1. MoReS2Te2 (Imm2), +2% biaxial strain in the (001) plane: PET-OMAD-S (machine-learned potential) cell volume per atom 21.7 Å3/atom